{"compound": "TaGeSb", "space_group": "P4/nmm", "method": "SCAN", "remark": "doubtful: it includes the strain energy of another functional's geometry", "enthalpy of formation [eV/atom]": -0.19}